Computed values

With DFT-PBEsol, we obtain for the band of the Si-O stretch of O bonded to Hf and Si (mixed with the Hf-O stretch of O bonded to Hf and Si; one mode per cell) at the reacting site before the step O-HfCl3* + MeOH → O-HfCl2(OMe)* + HCl (earlier: HfCl4 binds at O-H and loses Cl as HCl) on α-cristobalite SiO2(101) surface with 4.9 single silanol groups per nm² (1.6 nm² cell) (remark: such values missed their lab check in r2SCAN+rVV10) a harmonic vibrational frequency of 1008 cm⁻¹.